reaction Hdmpd* → dmpd* + H* on Ru(10-15), Hdmpd: 2,4-dimethyl-1,3-pentadiene, dmpd: 2,4-dimethylpentadienyl by rev-vdW-DF2 -> C-H distance in the transition state (breaking bond) 1.53 Å, magnitude of the transition state's imaginary frequency (rigid slab) 649 cm-1, net Bader charge on the adsorbate in the transition state -0.39 e, zero-point correction to the forward barrier -0.13 eV
H-transfer step from adsorbed CH$_2$C(C)CH$_2$ to the Mo(111) surface, CH$_2$C(C)CH$_2$* → CH$_2$C(C)CH* + H* by rev-vdW-DF2 -> C-H distance in the transition state (breaking bond) 1.56 Å, magnitude of the transition state's imaginary frequency (rigid slab) 1080 cm-1, net Bader charge on the adsorbate in the transition state -1.74 e, zero-point correction to the forward barrier -0.14 eV
dissociation of adsorbed C$_6$H$_6$ into adsorbed cyclo[CCHCHCHCHCH] and adsorbed H on Ir(111) by rev-vdW-DF2 -> C-H distance in the transition state (breaking bond) 1.58 Å, magnitude of the transition state's imaginary frequency (rigid slab) 874 cm-1, net Bader charge on the adsorbate in the transition state -0.13 e, zero-point correction to the forward barrier -0.17 eV
reaction Rh(chd)* → Rh(cyclo[CH2CHCHCHCHCH])* + H* on Rh(211), chd: 1,3-cyclohexadiene by rev-vdW-DF2 -> C-H distance in the transition state (breaking bond) 1.46 Å, magnitude of the transition state's imaginary frequency (rigid slab) 746 cm-1, net Bader charge on the adsorbate in the transition state 0.00 e, zero-point correction to the forward barrier -0.13 eV